First-principles data

At the GGA-PBEsol level, CoAsS (P2_13, #198) shows a strong optical absorption onset E_onset at 10 μm⁻¹ of 1.347 eV, a reflectance (589 nm) of 54.26 %, an index of refraction at 589 nm of 5.092, an extinction coefficient k at 589 nm of 2.723, an index of refraction at 193 nm of 1.194 and an extinction coefficient k at 193 nm of 2.040.
According to r²SCAN, the (100) surface of BaMnP (P4/nmm) (5.7 Å film) has a DOS within ~0.2 eV of E_F of 0.479 states/eV per atom, a spin polarization around the Fermi energy of -26.29 % and a largest on-site spin moment of 3.098 μ_B.
According to vdW-DF-C09, Bi2SeSCl2 (Pmc2_1, #26) (remark: doubtful: it relaxed to a cell whose proportions differ from the given one's by over 8%) has an average volume per atom of 26.2 A^3/atom.
At the HISS level, SnGa3Au4Ba2 (C222, #21) shows a DOS within ~0.4 eV of E_F of 0.379 states/eV per atom.
According to r²SCAN+D3(BJ)-ATM, a (010)-oriented TaTiO4 surface (P2/c, #13) (16.9 Å film) has a vacuum work function of 4.12 eV.
At the r²SCAN level, a neutral Zn monovacancy in ZnAuRh2Ba4 (P-6m2, #187) (32-atom cell) shows a DOS within ~0.4 eV of E_F of 0.698 states/eV per atom.
According to DFT-LDA, Li on the Cu site in CuRhIrSi (F-43m, #216) (1 in 8) has a DOS within ~0.4 eV of E_F of 0.409 states/eV per atom.
At the r²SCAN level, a neutral Rh monovacancy in Co5RhTi2 (I4/mmm, #139) (32-atom cell, from the pure elements) (remark: doubtful: the cells may be in different spin or electronic states, so their differences needn't come from the stated change) shows a formation energy E_f of -1.03 eV.